crystal; system; theory; remark; lower bound on the transition state's imaginary frequency [cm-1]
α-cristobalite SiO2(101) with 4.9 single silanols per nm²; "reaction O-SiH2(NHtBu)* + H2O2 → O-SiH(NHtBu)(OH)* + H2O (oxidant's insertion; following O-H* + SiH2(NHtBu)2 → O-SiH2(NHtBu)* + tBuNH2; the grafted Si is bonded to one O of the surface), 1.63 nm² cell"; r2SCAN+rVV10; -; 489
Ge(111) with a single hydrogen atom chemisorbed on each first-layer germanium atom; etch step (*Ge)SiH(OH)2 + H2O(g) → *GeH + SiH(OH)3(g) (H2O breaking the last Si-Ge back bond), simulation cell of 1.25 nm²; r2SCAN+rVV10; so low a frequency is only rough; 150
clean (1-102) face of α-phase Al2O3; etch step Cl2(g) → Cl (on 1 Al) + Cl (on 1 O) (Cl2 breaking its Cl-Cl bond), simulation cell of 1.22 nm²; r2SCAN+rVV10; so low a frequency is only rough; 117
a-Si3N4 slab carrying 4.3 F and 4.3 NH per nm² of surface; etch step (*N)2(*NH)SiF + HF(g) + HF(g) → (*N)(*NH)SiF2 + *NH + HF(g) (HF breaking the Si-N back bond (to *N), with a second HF as the proton's relay), attack on the 1.80 Å bond of the Si with pre-reaction bonds to F (1.59 Å) and N (1.69, 1.80, 1.84 Å), in a cell of 1.16 nm²; r2SCAN+rVV10; "one patch of a glass that a learned potential made; one site of one small amorphous model; the surface is metastable, as it has a lower form"; 368